DFT results

According to DFT-r2SCAN, a (100) slab of LaRhGe₃ [I4mm, No. 107] (LaRhGe₃ termination above LaRhGe₃) has an outer atoms move out from slab middle (La) of -0.20 Å, an outer atoms move out from slab middle (Rh) of -0.17 Å and an outer atoms move out from slab middle (Ge) of 0.06 Å.
At the r²SCAN+rVV10 level, a (010) slab of Sc₅Sb₄Te [Immm, No. 71] (Sc₅Sb₄Te termination above Sc₅Sb₄Te) shows an outer atoms move out from slab middle (Sc) of -0.18 Å, an outer atoms move out from slab middle (Sb) of 0.16 Å and an outer atoms move out from slab middle (Te) of 0.19 Å.